Calculated properties

ωB97M-V//ωB97X-D3(BJ) run on gaseous InCl2I, name: dichloroiodoindium (remark: not checked against measurements) finished: vertical ionization potential = 10.17 eV, IP_ad = 9.66 eV, adiabatic electron affinity EA_ad = 2.43 eV
r2SCAN-D4//ωB97X-D3(BJ) run on gaseous NMe3, name: trimethylamine (remark: this method's mean absolute error is over its lab check's limit) finished: vertical ionization potential = 8.19 eV
B2GP-PLYP-D3(BJ)//ωB97X-D3(BJ) run on gaseous tBuI, name: tert-butyl iodide finished: vertical ionization potential = 8.94 eV, IP_ad = 8.77 eV
PBE0-D3(BJ)//ωB97X-D3(BJ) run on gaseous ZrFCl2, name: dichlorofluorozirconium finished: vertical ionization potential = 8.13 eV
B2GP-PLYP-D3(BJ)//ωB97X-D3(BJ) run on gaseous MgI2, name: magnesium diiodide finished: vertical ionization potential = 9.63 eV
r2SCAN-D4//ωB97X-D3(BJ) run on gaseous AsH2(tBu), name: (tert-butyl)arsine (remark: this method's mean absolute error is over its lab check's limit) finished: vertical ionization potential = 8.92 eV
CCSD(T)//ωB97X-D3(BJ) run on gaseous SiCl3(OSiH3), name: trichloro(siloxy)silane (remark: not checked against measurements) finished: vertical ionization potential = 11.84 eV, IP_ad = 10.76 eV, adiabatic electron affinity EA_ad = 0.38 eV, vertical detachment energy of the anion = 2.73 eV
PBE0-D3(BJ)//ωB97X-D3(BJ) run on gaseous GaMe2Et, name: ethyldimethylgallium finished: vertical ionization potential = 8.88 eV
ωB97M-V//ωB97X-D3(BJ) run on gaseous RhBr4, name: rhodium tetrabromide (remark: not checked against measurements; spin-contaminated) finished: vertical ionization potential = 9.72 eV
r2SCAN-D4//ωB97X-D3(BJ) run on gaseous IF2, name: iodine difluoride (remark: not checked against measurements) finished: vertical ionization potential = 10.81 eV, IP_ad = 10.03 eV, EA (vertical) = 3.23 eV, adiabatic electron affinity EA_ad = 3.85 eV, vertical detachment energy of the anion = 3.89 eV
CCSD(T)//ωB97X-D3(BJ) run on gaseous Zn(SMe), name: (methanethiolato)zinc (remark: not checked against measurements) finished: vertical ionization potential = 7.81 eV, IP_ad = 7.76 eV, EA (vertical) = 1.51 eV, adiabatic electron affinity EA_ad = 1.71 eV, vertical detachment energy of the anion = 1.99 eV
PBE0-D3(BJ)//ωB97X-D3(BJ) run on gaseous SiF(OEt), name: ethoxofluorosilicon (remark: not checked against measurements) finished: vertical ionization potential = 9.86 eV, IP_ad = 9.19 eV
CCSD(T)//ωB97X-D3(BJ) run on gaseous (CH2SiCl2)2, name: 1,1,3,3-tetrachloro-1,3-disilacyclobutane finished: vertical ionization potential = 10.43 eV, IP_ad = 9.80 eV, adiabatic electron affinity EA_ad = 0.56 eV
PBE0-D3(BJ)//ωB97X-D3(BJ) run on gaseous SnH2(NCMe), name: (acetonitrile)dihydridotin (remark: not checked against measurements) finished: vertical ionization potential = 7.45 eV, IP_ad = 6.96 eV, adiabatic EA (anion relaxes to weakly associated fragments) = 1.09 eV, anion VDE (anion is a weakly bound complex of fragments) = 1.67 eV
r2SCAN-D4//ωB97X-D3(BJ) run on gaseous CuCl(NH3), name: amminechlorocopper (remark: not checked against measurements; the double hybrid and the other functionals disagree) finished: vertical ionization potential = 8.66 eV, IP_ad = 8.63 eV
B2GP-PLYP-D3(BJ)//ωB97X-D3(BJ) run on gaseous SiI(OMe)2, name: iododimethoxosilicon (remark: not checked against measurements) finished: vertical ionization potential = 7.74 eV, IP_ad = 6.45 eV, EA (vertical) = 1.16 eV, adiabatic electron affinity EA_ad = 2.28 eV, vertical detachment energy of the anion = 3.04 eV
B2GP-PLYP-D3(BJ)//ωB97X-D3(BJ) run on gaseous SnCl2(C2H4), name: dichloro(ethylene)tin (remark: not checked against measurements) finished: vertical ionization potential = 9.47 eV, IP_ad = 9.00 eV, EA (vertical) = 0.53 eV, adiabatic EA (anion relaxes to weakly associated fragments) = 1.35 eV, anion VDE (anion is a weakly bound complex of fragments) = 1.79 eV
B2GP-PLYP-D3(BJ)//ωB97X-D3(BJ) run on gaseous InCl(OH), name: chloro(hydroxo)indium (remark: not checked against measurements) finished: vertical ionization potential = 8.87 eV, IP_ad = 7.93 eV, EA (vertical) = 2.34 eV, adiabatic electron affinity EA_ad = 2.96 eV, vertical detachment energy of the anion = 3.43 eV
PBE0-D3(BJ)//ωB97X-D3(BJ) run on gaseous MoCl4(NCMe), name: (acetonitrile)tetrachloromolybdenum (remark: not checked against measurements) finished: vertical ionization potential = 8.16 eV, IP_ad = 8.02 eV, EA (vertical) = 1.62 eV, adiabatic electron affinity EA_ad = 2.38 eV, vertical detachment energy of the anion = 3.07 eV
r2SCAN-D4//ωB97X-D3(BJ) run on gaseous MnO2F, name: fluorodioxomanganese (remark: not checked against measurements; the double hybrid and the other functionals disagree; a ground state's spin is unsure) finished: vertical ionization potential = 11.47 eV, adiabatic electron affinity EA_ad = 2.87 eV
PBE0-D3(BJ)//ωB97X-D3(BJ) run on gaseous MoO2Br2, name: dibromodioxomolybdenum (remark: not checked against measurements) finished: vertical ionization potential = 11.01 eV, IP_ad = 10.89 eV, EA (vertical) = 2.11 eV, adiabatic electron affinity EA_ad = 2.69 eV, vertical detachment energy of the anion = 3.12 eV
r2SCAN-D4//ωB97X-D3(BJ) run on gaseous LaMe2(OH), name: hydroxodimethyllanthanum (remark: not checked against measurements) finished: vertical ionization potential = 7.52 eV, IP_ad = 6.91 eV, EA (vertical) = 0.55 eV, adiabatic electron affinity EA_ad = 0.61 eV, vertical detachment energy of the anion = 0.66 eV
ωB97M-V//ωB97X-D3(BJ) run on gaseous SiMe3(iPr), name: isopropyltrimethylsilane (remark: not checked against measurements) finished: vertical ionization potential = 9.53 eV, IP_ad = 8.45 eV
ωB97M-V//ωB97X-D3(BJ) run on gaseous SnCl2(NEt2), name: dichloro(diethylamido)tin (remark: not checked against measurements) finished: vertical ionization potential = 8.71 eV, IE_ad (cation made up of loosely associated fragments) = 6.00 eV, EA (vertical) = 2.48 eV, adiabatic electron affinity EA_ad = 3.06 eV, vertical detachment energy of the anion = 3.68 eV